Simulation summary

Formula, Space group, System, Functional, Remark, Total magnetic moment per atom [μ_B/atom], expt.
PbTi₂HfO₆, P4/mmm, -, r²SCAN+rVV10, -, 0.19, -
FePS₃, C2/m, -, LDA, not the ground state, 0.00, -
AgCrSeTe, R3m, -3% isotropic strain within the (0001) plane, optB88-vdW, -, 0.75, -
MnFe4Co3, Cmm2, -0.75% biaxial strain in the (001) plane, PBE, -, 2.08, -
CoNi, Pm-3m, -, LDA, -, 1.11, "Co0.5Ni0.5 (alloy, fcc, Fm-3m): saturation moment per atom = 1.173 μB (298 K)"
Fe₂PtNi₉, P4/mmm, -, SCAN, -, 1.08, -
TiMoPt₄, F-43m, -, PBE, -, 0.24, -
Nd₃Tl, Pm-3m, -, r2SCAN, -, 2.90, -
BiVS₄, P-6m2, -, LDA, -, 0.11, -
MnGa₄, Im-3m, +3.6% isotropic strain within the (001) plane, PBEsol, -, 0.00, -
Cr₃Fe₃Sn₂, P-6m2, "+2% [0001] uniaxial strain, lateral dimensions fixed", vdW-DF-cx, -, 0.89, -
CsK₂Mn₃F₉, P6₃/mmc, -, r2SCAN, -, 0.00, -
Fe₅Pt₂Ni₃, P2/m, external pressure of 4 GPa, r2SCAN, -, 1.72, -
PtCrO2, C2/m, +1.5% uniaxial strain along [001], PBE, -, 0.00, -
NbMo₂CrN₄, P2/m, +1.5% axial strain in the [100] direction, PBEsol, -, 0.05, -
MnTe₂O₆, P2₁/c, -, r2SCAN, -, 0.33, -
MnFeNi, I4mm, -, r2SCAN, not the ground state, 2.23, -
VWO4, Cmmm, at 5 GPa, PBEsol, -, 0.25, -
CuCo2Ni, P4/mmm, -, LDA, -, 0.94, -
CsCl-type MnNi, -, -, LDA, -, 2.11, -
CrMnS₂, P4/mmm, -, PBE, doubtful, 0.06, -
TiNbAl₄, F222, -, LDA, -, 0.00, -
NiO, R-3m, +3% isotropic strain within the (0001) plane, BLYP, -, 0.00, -
Pd₂CoNi, P-6m2, -, LDA, -, 0.80, -
Ni, -, -, PBE, -, 0.62, saturation moment per atom = 0.6 μB (bulk value)
SrFeGe₂O₆, C2/c, -, r2SCAN, -, 0.40, -
MnReO₃F₂, Cmcm, -, r2SCAN, -, 0.00, -
Cr₂AlNbSe₆, R3, -, revPBE, -, 0.40, -
MgNiO₂, C2/m, -0.75% isotropic strain within the (001) plane, HSE06, -, 0.50, -
MnRuO₃, R3c, -, r2SCAN, doubtful, 0.60, -
Fe4Co3Ni, I4/mmm, -1.2% biaxial strain in the (100) plane, rVV10, -, 2.07, -
Cr₄AlSnC₂, P-6m2, "+2.4% biaxial strain parallel to (0001), zero out-of-plane strain", revTPSS, doubtful, 0.12, -